{"formula": "2×1-reconstructed Si(001) with a single atomic layer of Ge at the surface, otherwise H-saturated", "case": "reaction SiHCl* → Si* + HCl(g) (elimination from an adsorbed fragment; the group's Cl leaves with one of its own H atoms) bridging neighbouring atoms of two dimers in one row (Ge and Ge), 2.36 nm² cell", "xc": "rev-vdW-DF2//r²SCAN+rVV10", "remark": "not checked against measurements", "activation barrier [eV]": 2.49, "reverse barrier (from the adsorbed products) [eV]": 0.83}